Calculated properties

Q: What does HSE give for InGaB2N4 (space group I-42m) (under uniaxial strain of +0.8% in the [001] direction)?
A: The theoretical energy band gap is 3.23 eV.

Q: What does GGA-PBEsol give for LaB2C2 (space group P4/mbm)?
A: The theoretical energy band gap is 0.00 eV.

Q: What does HSE give for CaGaAsO (space group P63mc) (in the unit cell of CaAlAsO)?
A: The theoretical energy band gap is 2.47 eV.

Task: estimate the HSE result for In4As2PSb (space group I-4) (+2% biaxial strain in the (001) plane).
Answer: theoretical energy band gap 0.27 eV

Q: What does AM05 give for TaS (space group R-3m)?
A: The theoretical energy band gap is 0.00 eV.

Task: estimate the HSE result for AgCu (space group P4/mmm).
Answer: theoretical energy band gap 0.00 eV

Task: estimate the HSE result for KTlTe2 (space group I4/mcm).
Answer: theoretical energy band gap 0.79 eV

Task: estimate the HISS result for TaNbCSe2 (space group P3m1).
Answer: theoretical energy band gap 0.00 eV

Task: estimate the TASK result for B3N2As (space group I-4m2) (under uniaxial strain of -2.4% in the [001] direction).
Answer: theoretical energy band gap 1.55 eV

Q: What does HSEsol give for Pb7Sn3 (space group C2/m) (on the lattice of In7Sn3)?
A: The theoretical energy band gap is 0.00 eV.

Task: estimate the HISS result for MgIr2Sn2 (space group P-3m1).
Answer: theoretical energy band gap 0.00 eV

Q: What does GGA-PBEsol give for Mg5Se2Te3 (space group I-4m2) (-1.6% uniaxial strain along [001])?
A: The theoretical energy band gap is 2.16 eV.